Calculated properties

- α-cristobalite SiO₂(101) with a single-silanol density of 4.9 nm⁻², band of the O-H stretch of weakly hydrogen-bonded OH bonded to Si (the higher in wavenumber of 2 such; 2 modes per cell) at the reacting site before the step O-SiMe3* + MoO2Cl2 → O-MoO2Cl* + SiMe3Cl (earlier: SiMe3(NMe2) binds at O-H and loses NMe2 as HNMe2), 1.6 nm² cell: DFT (PBEsol) (remark: such values missed their lab check in r2SCAN+rVV10) harmonic wavenumber (intensity-weighted mean) 3574 cm-1